| crystal | symmetry | method | theoretical energy band gap [eV] |
|---|---|---|---|
| MoPt3Al2 | P4/mmm | HSE | 0.00 |
| HfNi2P2 | P-3m1 | r²SCAN | 0.00 |